Calculated properties

[PBE] monoclinic AlInN₃Sc (P2₁/m): ρ_calc = 5.739 g/cm³, mean NN distance = 2.157 Å, unit-cell edge length a = 5.502 Å, cell length b = 3.154 Å, lattice parameter c = 7.627 Å, cell angle beta (conventional cell) = 90.44 °
[PET-OMat-S (machine-learned potential)] TiTaC2 (P4/mmm), (110) surface, 6.6 Å film: surface energy γ = 1.46 J m⁻²
[LDA] rhombohedral GaGeTe (R3̄m), 2D sheet, thickness 1 layer: IP = 5.25 eV
[PBEsol] monoclinic GeHfIn₄O₁₄Si₂ (Cm): mean atomic volume = 13.0 Å3/atom
[PET-MAD-S 1.6+D3(BJ) (machine-learned potential)] rhombohedral HfS₆TiZr (R3): formation energy = -1.79 eV atom⁻¹
[PBE] (110) face-centered cubic Rh surface, film 13.4 angstroms in thickness: near-Fermi-level density of states (DOS, window half-width ≈ 0.2 eV) = 1.525 states/eV per atom
[PBE] (010) monoclinic O₇Sc₂SiTi surface (Cm), film 8.7 angstroms in thickness: IP = 6.35 eV
[HSE06@PBE] rhombohedral Al₂LaO₆Y (R32), neutral Y on the La site (Y_La), 40 atoms/cell: calculated largest gap near EF = 6.858 eV, calculated E_LUMO − E_HOMO = 6.858 eV
[PBEsol] NiAs-type TeZr (P6₃/mmc), Hf dopant on a Zr site (Hf_Zr), 1/18 substitution: unit-cell edge length a = 3.695 Å, lattice parameter c = 7.858 Å, average of the 6 shortest interatomic distances from the doping site = 2.891 Å, change in average atomic volume = -0.163 %
[PBEsol] orthorhombic CO₄Si (C222₁), Ga dopant on a C site (Ga_C), 1/4 substitution: substitution energy = 0.24 eV
[revTPSS] (100) orthorhombic Cd₂SSe surface (Pmn2₁), film 6.4 angstroms in thickness: CBM depth below vacuum = 3.97 eV
[PBE] TaN (P-62m), (10-10) surface, 12.0 Å film: near-Fermi-level density of states (DOS, window half-width ≈ 0.2 eV) = 0.343 states/eV per atom
[r2SCAN+SOC] orthorhombic MoTe₄W (Pmn2₁): calculated band gap Eg = 0.00 eV
[MACE-MPA-0+D3(BJ) (machine-learned potential)] monoclinic AlAsGaIn₂P₃ (Pm): mean atomic volume = 23.6 Å3/atom
[r2SCAN] ilmenite-type ZnGeO3 (R-3), (11-20) surface, 7.5 Å film (remark: doubtful: it includes the strain energy of another functional's geometry): surface energy γ = 1.33 J m⁻²
[SevenNet-0 (machine-learned potential)] MnFeCo (P3m1): incompressibility = 332 GPa